Computed values

With LAK on r2SCAN geometries, we obtain for an O atom (bonded to 3 In and 1 Ga; 2.60 Å from the defect) at an O vacancy holding one H (charge +1; as H on metal; the missing O was bonded to 4 In; nearest metals In at 2.0 Å, In at 2.3 Å, In at 2.4 Å, In at 2.5 Å and In at 3.3 Å) in a-InGaO (In:Ga = 2:1) (remark: such values missed their lab check; a learned potential made the glass; includes a lasting rearrangement of the glass) a ¹⁷O quadrupole coupling constant (C_Q) of -2.53 MHz.